DFT results

Compound & Symmetry & Case & Method & Remark & Result & experiment \\
\hline
Sr6P3N & R-3 & (21-31) surface & r²SCAN+rVV10 & - & surface energy 0.69 J/m² & - \\
tetragonal copper oxide (Cu$_9$O$_2$) & P-4m2, No. 115 & - & DFT-r2SCAN & - & mean atomic volume 12.2 Å3/atom & - \\
triclinic copper oxide (Cu$_9$O$_{10}$) & P-1, No. 2 & - & r²SCAN+U+rVV10 & - & net magnetic moment μ 0.00 μ_B/atom & - \\
monoclinic Rb$_2$SrTaO$_3$N & Pc, No. 7 & - & r²SCAN+rVV10 & - & shear modulus 37 GPa; E-modulus 92 GPa & - \\
tetragonal actinium tantalum oxide (AcTaO$_4$) & I4$_1$/a, No. 88 & - & GW (G0W0@r²SCAN) & - & calculated band gap E$_g$ 7.08 eV & - \\
NaY15In15AsO48 & P1 & - & DFT-HSE06 & - & mean atomic volume 12.8 Å3/atom & - \\
orthorhombic ordered Ba$_{1.5}$Sr$_{0.5}$Ge & Pmc2$_1$, No. 26 & - & DFT-r2SCAN & - & mean atomic volume 37.7 Å3/atom & - \\
Rb2K4Mg3Si3Te6Se6 & P-421m & (100) surface & r²SCAN+rVV10 & - & E$_{vac}$ − E$_{CBM}$ (semilocal DFT) 3.76 eV; semi-local DFT ionization potential (IP) 5.57 eV & - \\
triclinic Al$_2$Ge$_5$O$_{13}$ & P-1, No. 2 & - & QSGW with the vertex & - & fundamental gap from vertex-corrected quasiparticle self-consistent GW 6.52 eV; minimum direct band gap from QSGW with vertex corrections 6.52 eV & - \\
tetragonal MgAl$_2$SiP$_4$ & I-42m, No. 121 & - & DFT-HSE06 & - & calculated band gap E$_g$ 2.18 eV & - \\
Sc2Hf3ZrC3N3 & Pmma & - & DFT-r2SCAN & - & crystal density 9.09 g/cm^3; energy above the convex hull of competing phases 27 meV atom⁻¹; energy of cohesion 7.44 eV atom⁻¹; DOS at E$_F$ 0.14 per eV per atom & - \\
hexagonal titanium vanadium aluminum boride (TiV$_2$AlB$_4$) & P6$_3$/mmc, No. 194 & - & DFT-PBEsol & - & bulk modulus B 212 GPa & - \\
LiMgGeO2(BO3) & Pbam & - & r²SCAN+rVV10 & - & shear modulus 87 GPa; E-modulus 221 GPa & - \\
triclinic TaRe$_7$Te$_8$Se$_8$Cl$_{32}$ & P1, No. 1 & - & HSE06+D3 & the magnetic order is undecided & net magnetic moment μ 0.04 μ_B/atom & - \\
tetragonal cesium iridium silicide (Cs$_4$IrSi$_{22}$) & P4$_2$/mmc, No. 131 & - & DFT-r2SCAN & - & net magnetic moment μ 0.00 μ_B/atom & - \\
antiperovskite La3AlN & Pm-3m & - & DFT-PBEsol & - & crystal density 5.99 g/cm^3; energy above the convex hull of competing phases -49 meV atom⁻¹; DOS at E$_F$ 0.52 per eV per atom & - \\
tetragonal titanium tantalum nitride (Ti$_4$TaN$_4$) & I4/m, No. 87 & (001) face & RPBE & - & RPBE-calculated hydrogen adsorption energy ΔE_H* -0.37 eV & - \\
orthorhombic ordered Mg$_{0.25}$Cd$_{0.75}$O & Pmn2$_1$, No. 31 & - & DFT-r2SCAN & - & mean atomic volume 15.0 Å3/atom & - \\
orthorhombic cesium scandium oxide (CsSc$_3$O$_5$) & Pnma, No. 62 & - & r²SCAN+rVV10, with faces that a learned potential relaxed and DFT didn't & - & formation energy of a 5 nm nanoparticle from MLIP-relaxed slabs (no DFT relaxation) -3.401 eV atom⁻¹ & - \\
Ac2PS & R-3m & - & DFT-r2SCAN & - & mean atomic volume 29.9 Å3/atom & - \\
trigonal NaGe$_{10}$MoTe$_8$Se$_4$ & P3m1, No. 156 & - & r²SCAN+rVV10 & - & calculated band gap E$_g$ 0.44 eV & - \\
monoclinic Be$_2$Au$_4$O$_5$(OH)$_3$F$_3$ & P2$_1$/m, No. 11 & - & PBE0 & - & calculated smallest valence-to-conduction band separation at the same k-point 3.76 eV; calculated E$_g$ (with SOC) 3.81 eV; crystal density 7.53 g/cm^3; energy above the convex hull of competing phases 77 meV atom⁻¹ & - \\
tetragonal Ba$_2$CaO$_2$F$_2$ & I4/mmm, No. 139 & - & DFT-r2SCAN & - & crystal density 4.80 g/cm^3; energy above the convex hull of competing phases 154 meV atom⁻¹; energy of cohesion 5.29 eV atom⁻¹ & - \\
monoclinic nickel platinum phosphide (NiPtP$_6$) & C2/m, No. 12 & - & DFT-r2SCAN & - & heat of formation -0.40 eV atom⁻¹ & - \\
epsilon-Cu3Sn & Pmmn & (201) surface & DFT-r2SCAN & - & work function 4.46 eV & - \\
triclinic copper aluminum oxide (Cu$_7$Al$_2$O$_{10}$) & P-1, No. 2 & (001) face & r²SCAN+U+rVV10 & - & ionization potential 5.82 eV & - \\
Ni4B3 & Pnma & - & DFT-PBEsol & - & crystal density 7.77 g/cm^3; energy above the convex hull of competing phases -20 meV atom⁻¹; DOS at E$_F$ 0.41 per eV per atom & density = 7.55 g/cm³ (o-Ni4B3, orthorhombic) \\
cubic intermetallic Rh$_2$MnPb & Fm-3m, No. 225 & (110) face & DFT-r2SCAN & - & surface energy 1.25 J/m² & - \\
monoclinic trisodium antimonate (Na$_3$SbO$_4$) & P2/c, No. 13 & - & DFT-r2SCAN & - & bulk modulus B 78 GPa & - \\
tetragonal Ba$_2$YCu$_3$O$_6$ & P4/mmm, No. 123 & - & DFT-r2SCAN & - & crystal density 6.42 g/cm^3; energy above the convex hull of competing phases 73 meV atom⁻¹; energy of cohesion 5.13 eV atom⁻¹; DOS at E$_F$ 0.15 per eV per atom & density = 6.19 g/cm³ (tetragonal oxygen-defect perovskite, single crystal, X-ray density from cell, single-crystal X-ray diffraction) \\
triclinic KAg$_{23}$Ni$_7$InF$_{48}$ & P-1, No. 2 & - & r²SCAN+U & - & bulk modulus B 67 GPa & - \\
monoclinic titanium vanadium selenide (TiVSe$_4$) & P2/m, No. 10 & scheme: MBD-FI, parts: layers & HSE06 without dispersion (on r²SCAN+rVV10's structures) & - & exfoliation energy per unit area from dispersion-uncorrected HSE06 -2.0 meV/Å² & - \\